Computed values

compound; space group; case; method; remark; result
L12 NiAu3; #221; -; DFT-LDA; without LO-TO splitting; highest-frequency Γ mode without LO–TO splitting 184 cm⁻¹
hexagonal Zr3Ti3Ge2As; #189; (0001) plane strained biaxially by -1%; DFT (PBEsol); -; "mean density of states in a window of roughly ±0.2 eV centred on E_F 0.379 states/eV per atom; E_strain 2.704 meV/atom; average in-plane stress (tensile positive) -2.269 GPa"